{"formula": "bare (100) face of TiN", "case": "surface Ti atom (bonded to 5 N, and to O of the adsorbate; 0.1 Å below the adsorbate-free surface's top heavy atom) beside intact adsorbed COS, coverage 0.86 per nm²", "xc": "RPBE ΔSCF on r²SCAN+rVV10 geometries", "remark": "its lab check passed, but had no case like this", "core-level Ti 2p3/2 binding-energy shift (relative to the substrate's own line) [eV]": 0.19}
{"formula": "bare anatase TiO2(101)", "case": "surface Ti atom (bonded to 5 O; 4.5 Å below the adsorbate-free surface's top heavy atom) beside reacted XeF2 (split into Xe (with no bond to the surface) and 2 × F (on Ti)), coverage 0.86 per nm²", "xc": "PBEsol ΔSCF on r²SCAN+rVV10 geometries", "remark": "its lab check passed, but had no case like this; other products may be lower; less sure for a transition metal in a compound", "core-level Ti 2p3/2 binding-energy shift (relative to the substrate's own line) [eV]": -0.18}